Pt3Ni4Sn intermetallic [C2/m, No. 12]
functional: DFT-PBEsol
enthalpy of formation: -0.17 eV atom⁻¹